Computed values

According to DFT-r2SCAN, the Sc4Ir2Si(10-11) surface in R-3m (15.4 Å thick layer) has a ⟨dNN⟩ of 2.670 Å, a slab thickness d between the centres of the outermost atoms of 14.57 Å and a min. internuclear distance of 2.521 Å.

At the DFT-r2SCAN level, the Ti8Al(001) surface in I4/mmm (5.9 Å thick layer) shows a ⟨dNN⟩ of 2.739 Å, a slab thickness d between the centres of the outermost atoms of 3.764 Å and a min. internuclear distance of 2.721 Å.

At the DFT-PBEsol level, a (001) slab of Y3Ag8 (~11 Å thick ({210} of the parent cubic lattice), outermost Ag replaced by Cu) shows a ⟨dNN⟩ of 2.719 Å, a separation of the outermost nuclei along the surface normal of 8.280 Å and a minimum distance d_min from a substitution site to any atom in the rest of the slab of 2.577 Å.

According to DFT-r2SCAN, the La4GaSb(100) surface in C2/c (12.3 Å thick layer) has a ⟨dNN⟩ of 3.148 Å, a slab thickness d between the centres of the outermost atoms of 11.09 Å and a min. internuclear distance of 3.004 Å.

According to DFT-r2SCAN, the α-ZrSi(110) surface in Pnma (6.6 Å thick layer) has a ⟨dNN⟩ of 2.550 Å, a slab thickness d between the centres of the outermost atoms of 6.393 Å and a min. internuclear distance of 2.364 Å.

At the DFT-PBEsol level, a (100) film of CaPdAgSi2 (about 10 Å thick, with Cu for the outermost Ag) shows a ⟨dNN⟩ of 2.527 Å, a separation of the outermost nuclei along the surface normal of 8.787 Å and a minimum distance d_min from a substitution site to any atom in the rest of the slab of 2.336 Å.

At the DFT-r2SCAN level, the Sc8InS4(101) surface in I4/m (6.9 Å thick layer) shows a ⟨dNN⟩ of 2.519 Å, a slab thickness d between the centres of the outermost atoms of 6.012 Å and a min. internuclear distance of 2.387 Å.

At the r2SCAN+D3(BJ) level, a 2D form of V2Sn2S5Se3 in Cm (2 monolayers) shows a ⟨dNN⟩ of 2.452 Å, a separation of the outermost nuclei along the surface normal of 8.916 Å and an average layer spacing d_avg of 5.915 Å.

According to DFT-HSE06, the (100) surface of Ag2SiSe3 in Cmc21 (12.0 Å film) has a ⟨dNN⟩ of 2.374 Å, a slab thickness d between the centres of the outermost atoms of 10.09 Å and a min. internuclear distance of 2.223 Å.

According to DFT-r2SCAN, the Hf2VC3(110) surface in I4/mmm (6.7 Å thick layer) has a ⟨dNN⟩ of 2.125 Å, a slab thickness d between the centres of the outermost atoms of 4.590 Å and a min. internuclear distance of 1.952 Å.

At the DFT-r2SCAN level, the LaAu4(001) surface in I4/mmm (7.2 Å thick layer) shows a ⟨dNN⟩ of 2.777 Å, a slab thickness d between the centres of the outermost atoms of 4.829 Å and a min. internuclear distance of 2.692 Å.

According to DFT-PBEsol, the (100) surface of UCuSb2 in P4/nmm (6.4 Å film) has a ⟨dNN⟩ of 2.801 Å, a slab thickness d between the centres of the outermost atoms of 4.511 Å and a min. internuclear distance of 2.557 Å.

According to DFT-r2SCAN, the ZrInSb2(010) surface in Amm2 (5.9 Å thick layer) has a ⟨dNN⟩ of 2.896 Å, a slab thickness d between the centres of the outermost atoms of 4.648 Å and a min. internuclear distance of 2.820 Å.

At the DFT-r2SCAN level, the MgNi4As2(001) surface in P4_2/mnm (7.3 Å thick layer) shows a ⟨dNN⟩ of 2.358 Å, a slab thickness d between the centres of the outermost atoms of 5.918 Å and a min. internuclear distance of 2.282 Å.

At the DFT-r2SCAN level, the Cu2Sn3(0001) surface in R-3c (10.5 Å thick layer) shows a ⟨dNN⟩ of 2.545 Å, a slab thickness d between the centres of the outermost atoms of 9.588 Å and a min. internuclear distance of 2.383 Å.

According to DFT-r2SCAN, the GeSiCSn(010) surface in Pmm2 (16.9 Å thick layer) has a ⟨dNN⟩ of 2.203 Å, a slab thickness d between the centres of the outermost atoms of 16.25 Å and a min. internuclear distance of 1.933 Å.

At the DFT-PBEsol level, the Fe3GaAl2(110) surface in P4/mmm (8.1 Å thick layer) shows a ⟨dNN⟩ of 2.469 Å, a slab thickness d between the centres of the outermost atoms of 6.750 Å and a min. internuclear distance of 2.444 Å.

At the DFT-r2SCAN level, the RhCoCu2Al6(11-20) surface in P3m1 (8.1 Å thick layer) shows a ⟨dNN⟩ of 2.432 Å, a slab thickness d between the centres of the outermost atoms of 6.320 Å and a min. internuclear distance of 2.362 Å.

According to DFT-r2SCAN, the (110) surface of Pd3InSn2 in Cmcm (12.2 Å film) has a ⟨dNN⟩ of 2.692 Å, a slab thickness d between the centres of the outermost atoms of 10.11 Å and a min. internuclear distance of 2.658 Å.

According to DFT-PBEsol, the (101) surface of Co2PtNi2Al5 in P4/mmm (5.5 Å film) has a ⟨dNN⟩ of 2.418 Å, a slab thickness d between the centres of the outermost atoms of 5.423 Å and a min. internuclear distance of 2.348 Å.

At the DFT-r2SCAN level, the Zr2Ni3CuGa2(11-20) surface in P3m1 (4.1 Å thick layer) shows a ⟨dNN⟩ of 2.450 Å, a slab thickness d between the centres of the outermost atoms of 2.350 Å and a min. internuclear distance of 2.395 Å.

At the DFT-PBEsol level, a (110) slab of TiRh2Al3 (thickness t ≈ 8 Å (ordered-cell indices), Co substitution at the outermost Al sites) shows a ⟨dNN⟩ of 2.390 Å, a separation of the outermost nuclei along the surface normal of 6.368 Å and a minimum distance d_min from a substitution site to any atom in the rest of the slab of 2.182 Å.

According to DFT-r2SCAN, the (110) surface of NbMo8 in I4/mmm (13.3 Å film) has a ⟨dNN⟩ of 2.684 Å, a slab thickness d between the centres of the outermost atoms of 11.08 Å and a min. internuclear distance of 2.656 Å.

According to DFT-r2SCAN, the Ge3C2(110) surface in Imm2 (8.1 Å thick layer) has a ⟨dNN⟩ of 2.018 Å, a slab thickness d between the centres of the outermost atoms of 8.197 Å and a min. internuclear distance of 1.908 Å.

According to DFT-r2SCAN, the (100) surface of SrAs in Immm (9.1 Å film) has a ⟨dNN⟩ of 2.767 Å, a slab thickness d between the centres of the outermost atoms of 6.649 Å and a min. internuclear distance of 2.455 Å.

At the DFT-r2SCAN level, the Ti4Ga5Sn(110) surface in P4/m (17.9 Å thick layer) shows a ⟨dNN⟩ of 2.668 Å, a slab thickness d between the centres of the outermost atoms of 16.80 Å and a min. internuclear distance of 2.617 Å.

At the DFT-r2SCAN level, the FePt8(100) surface in I4/mmm (8.3 Å thick layer) shows a ⟨dNN⟩ of 2.674 Å, a slab thickness d between the centres of the outermost atoms of 6.787 Å and a min. internuclear distance of 2.632 Å.

According to DFT-PBEsol, a (100) film of HgZnS2 (about 10 Å thick (on the ordered crystal's own axes), with Te for the outermost S) has a ⟨dNN⟩ of 2.367 Å, a separation of the outermost nuclei along the surface normal of 9.331 Å and a minimum distance d_min from a substitution site to any atom in the rest of the slab of 2.556 Å.

At the DFT-r2SCAN level, the (100) surface of AgCuTeO in P4/nmm (5.6 Å film) shows a ⟨dNN⟩ of 2.312 Å, a slab thickness d between the centres of the outermost atoms of 4.007 Å and a min. internuclear distance of 1.872 Å.

At the HSE06+D3 level, a 2D form of ordered Hf0.5Ti0.5S2 in C2/m (2 monolayers) shows a ⟨dNN⟩ of 2.443 Å, a separation of the outermost nuclei along the surface normal of 8.881 Å and an average layer spacing d_avg of 6.005 Å.

At the DFT-PBEsol level, the Ca8PN4(001) surface in F-43m (10.5 Å thick layer) shows a ⟨dNN⟩ of 2.389 Å, a slab thickness d between the centres of the outermost atoms of 8.249 Å and a min. internuclear distance of 2.328 Å.

At the DFT-r2SCAN level, the TiNbRu3Al(010) surface in Amm2 (6.4 Å thick layer) shows a ⟨dNN⟩ of 2.603 Å, a slab thickness d between the centres of the outermost atoms of 4.405 Å and a min. internuclear distance of 2.567 Å.